DFT results

When a Cl atom (in AlCl2; bonded to Al; accepting an H bond from O) of the adsorbed product of the step O-H* + AlCl3 → O-AlCl2* + HCl on bixbyite-phase In<sub>2</sub>O<sub>3</sub>(111) after hydroxylation, with 3.4 OH/nm² in bridging positions (coverage 0.56 × 10¹⁴ cm⁻²) is calculated with r2SCAN on r2SCAN+rVV10 geometries (remark: the product may have lower forms), the atoms-in-molecules (AIM) charge on Cl in the ground state is -0.82 e, the Bader charge of Cl with the core hole (hole charge included) is 0.01 e and the ΔN<sub>Bader</sub> of the adsorbate (core-hole state minus ground state, overestimates charge transfer) is 0.13.
When a Cl atom (in Cl3Hf; bonded to Hf) of the adsorbed product of the step HfCl4 → HfCl3* + Cl* on adsorbate-free Ta(110) (coverage 0.81 × 10¹⁴ cm⁻²) is calculated with r2SCAN on r2SCAN+rVV10 geometries (remark: the product may have lower forms; a charge-transfer final state, so the main line may lie higher), the Bader charge of Cl with the core hole (hole charge included) is 0.00 e and the ΔN<sub>Bader</sub> of the adsorbate (core-hole state minus ground state, overestimates charge transfer) is 0.84.
We ran r2SCAN on r2SCAN+rVV10 geometries on a Cl atom (bonded to Si, and to Zr of the surface) of intact adsorbed SiH2Cl2 on clean monoclinic ZrO<sub>2</sub>(-111) surface (coverage 0.75 × 10¹⁴ cm⁻²) (remark: at best metastable, as a reacted form is lower) and found that its atoms-in-molecules (AIM) charge on Cl in the ground state is -0.75 e, its Bader charge of Cl with the core hole (hole charge included) is -0.02 e and its ΔN<sub>Bader</sub> of the adsorbate (core-hole state minus ground state, overestimates charge transfer) is 0.20.
When a Cl atom (in ClH2Si; bonded to Si, and to Cu of the surface) of reacted SiH2Cl2 (split into ClH2Si (on Cu and O) and Cl (on Cu)) on bare, unpassivated (111) Cu<sub>2</sub>O (coverage 0.81 × 10¹⁴ cm⁻²) is calculated with r2SCAN on r2SCAN+rVV10 geometries (remark: another termination may be more stable; the surface is metastable, as it has a lower form; includes a rearrangement of the slab; other products may be lower), the atoms-in-molecules (AIM) charge on Cl in the ground state is -0.69 e, the Bader charge of Cl with the core hole (hole charge included) is -0.04 e and the ΔN<sub>Bader</sub> of the adsorbate (core-hole state minus ground state, overestimates charge transfer) is 0.28.
We ran r2SCAN on r2SCAN+rVV10 geometries on a Cl atom (bonded to Al; one of 2 alike) of intact adsorbed AlCl3 on bare Ge(100), with buckled dimers (p(2×2)) (coverage 0.78 per nm²) and found that its atoms-in-molecules (AIM) charge on Cl in the ground state is -0.80 e, its Bader charge of Cl with the core hole (hole charge included) is 0.02 e, its ΔN<sub>Bader</sub> of the adsorbate (core-hole state minus ground state, overestimates charge transfer) is 0.27 and its initial-state Cl 2p3/2 CLS range over like atoms (max − min) is 0.33 eV.
We ran DFT-r2SCAN on one additional Cl atom incorporated in an amorphous Ti<sub>42</sub>C<sub>17</sub>N<sub>41</sub> matrix (in one cell, at the highest saddle of the easiest endless path, with nearby atoms C 1.89, Ti 2.39, Ti 2.48, Ti 2.63, Ti 2.98, Ti 3.04 Å away) (remark: a learned potential made the glass) and found that its Cl Bader charge is -0.50 e, its approximate volume change per added Cl atom is 14.4 Å^3 and its largest single-atom displacement in the host matrix (species: Ti) is 1.08 angstrom.
We ran r2SCAN on r2SCAN+rVV10 geometries on a Cl atom (bonded to Si of the surface; one of 2 alike) of reacted Cl2 (split into 2 × Cl (on Si)) on pristine β-Si<sub>3</sub>N<sub>4</sub>(0001) (coverage 0.67 × 10¹⁴ cm⁻²) (remark: the surface is metastable, as it has a lower form; other products may be lower) and found that its atoms-in-molecules (AIM) charge on Cl in the ground state is -0.73 e, its Bader charge of Cl with the core hole (hole charge included) is 0.03 e, its ΔN<sub>Bader</sub> of the adsorbate (core-hole state minus ground state, overestimates charge transfer) is 0.25 and its initial-state Cl 2p3/2 CLS range over like atoms (max − min) is 0.11 eV.
We ran r2SCAN on r2SCAN+rVV10 geometries on a Cl atom (bonded to Ge, and to Hf of the surface) of intact adsorbed GeCl4 on amorphous HfO2 with 6.7 OH per nm² (coverage 0.84 per nm²) (remark: one small patch, and a learned potential made the glass; at best metastable, as a reacted form is lower) and found that its atoms-in-molecules (AIM) charge on Cl in the ground state is -0.62 e, its Bader charge of Cl with the core hole (hole charge included) is 0.04 e and its ΔN<sub>Bader</sub> of the adsorbate (core-hole state minus ground state, overestimates charge transfer) is 0.19.
We ran r2SCAN on r2SCAN+rVV10 geometries on a Cl atom (bonded to B, and to Zn of the surface; one of 2 alike) of intact adsorbed BCl3 on hydroxyl-terminated wurtzite ZnO(0001) with bridging OH at a surface density of 5.6 nm⁻² (coverage 0.92 × 10¹⁴ cm⁻²) (remark: the slab has an unscreened polarization field; at best metastable, as a reacted form is lower; a bond of the surface opens) and found that its atoms-in-molecules (AIM) charge on Cl in the ground state is -0.69 e, its Bader charge of Cl with the core hole (hole charge included) is 0.01 e, its ΔN<sub>Bader</sub> of the adsorbate (core-hole state minus ground state, overestimates charge transfer) is 0.20 and its initial-state Cl 2p3/2 CLS range over like atoms (max − min) is 0.27 eV.
When a Cl atom (in Cl3In; bonded to In; one of 2 alike) of reacted InCl3 (inserted into a surface Ge-Si bond) on H:Si<sub>0.5</sub>Ge<sub>0.5</sub>(100)-(2×1) with both atoms of every dimer singly H-terminated (coverage 0.82 × 10¹⁴ cm⁻²) is calculated with r2SCAN on r2SCAN+rVV10 geometries (remark: one random arrangement of the alloy; other products may be lower), the atoms-in-molecules (AIM) charge on Cl in the ground state is -0.60 e, the Bader charge of Cl with the core hole (hole charge included) is 0.09 e and the ΔN<sub>Bader</sub> of the adsorbate (core-hole state minus ground state, overestimates charge transfer) is 0.33.
We ran r2SCAN on r2SCAN+rVV10 geometries on a Cl atom (bonded to Nb; Cl-Nb 2.44 Å) of intact adsorbed NbCl5 on bare α-Al2O3(0001) (coverage 0.73 per nm²) (remark: at best metastable, as a reacted form is lower) and found that its atoms-in-molecules (AIM) charge on Cl in the ground state is -0.50 e.
We ran r2SCAN on r2SCAN+rVV10 geometries on a Cl atom (bonded to 3 Mo of the surface; one of 3 alike) of reacted SiMeCl3 (split into CH3Si (on Mo) and 3 × Cl (on Mo)) on adsorbate-free Mo(110) (coverage 0.89 × 10¹⁴ cm⁻²) (remark: other products may be lower) and found that its atoms-in-molecules (AIM) charge on Cl in the ground state is -0.65 e, its Bader charge of Cl with the core hole (hole charge included) is -0.13 e, its ΔN<sub>Bader</sub> of the adsorbate (core-hole state minus ground state, overestimates charge transfer) is 0.55 and its initial-state Cl 2p3/2 CLS range over like atoms (max − min) is 0.20 eV.
We ran DFT-r2SCAN on a chlorine interstitial defect (Cl<sub>i</sub>) in Si<sub>2</sub>Ta (P6<sub>2</sub>22) (preferred site, Cl with 6 Si and 2 Ta as neighbors, host Si displaced from regular lattice positions) and found that its Bader charge on Cl is -1.12 e and its V<sub>Bader</sub>(Cl) is 15.0 Å^3.
We ran r2SCAN on r2SCAN+rVV10 geometries on a Cl atom (in Cl3Zr; bonded to Zr; one of 2 alike) of the adsorbed product of the step O-H* + ZrCl4 → O-ZrCl3* + HCl on hydroxylated β-Ga<sub>2</sub>O<sub>3</sub>(010) (5.8 terminal OH/nm², 5.8 bridging OH/nm²) (coverage 0.73 × 10¹⁴ cm⁻²) (remark: the product may have lower forms) and found that its atoms-in-molecules (AIM) charge on Cl in the ground state is -0.66 e, its Bader charge of Cl with the core hole (hole charge included) is 0.06 e, its ΔN<sub>Bader</sub> of the adsorbate (core-hole state minus ground state, overestimates charge transfer) is 0.20 and its initial-state Cl 2p3/2 CLS range over like atoms (max − min) is 0.13 eV.
When a Cl atom (bonded to Al, and to Cu of the surface; Cl-Al 2.20 Å, Cl-surface Cu 2.60 Å) of intact adsorbed Al2Cl6 on adsorbate-free Cu(111) (coverage 1.14 × 10¹⁴ cm⁻²) is calculated with r2SCAN on r2SCAN+rVV10 geometries (remark: partly dissociated, with a bond stretched by over 18%; at best metastable, as a reacted form is lower), the atoms-in-molecules (AIM) charge on Cl in the ground state is -0.74 e, the Bader charge of Cl with the core hole (hole charge included) is -0.08 e and the ΔN<sub>Bader</sub> of the adsorbate (core-hole state minus ground state, overestimates charge transfer) is 0.59.